compound, theory, shortest adsorbate-to-substrate Si–Mo bond distance [angstrom], shortest adsorbate-to-substrate H–Mo bond distance [angstrom], longest Si–H bond in the adsorbed species [angstrom]
SiH3 adsorbed on Mo(321), rev-vdW-DF2, 2.53, 1.86, 1.70